Computed values

[r²SCAN] Sc3Mn3Ge2Si (space group P-62m): main component Vzz of the EFG tensor at Si = -1.52 ×10²¹ V/m², Si-site field-gradient asymmetry parameter = 0.14
[r²SCAN] Au2InGa2 intermetallic (space group P2_1/m): main component Vzz of the EFG tensor at In = 6.05 ×10²¹ V/m², In-site field-gradient asymmetry parameter = 0.34, In NQCC (absolute value) = 113 MHz, maximum indium nuclear quadrupole resonance (NQR) frequency = 18.6 MHz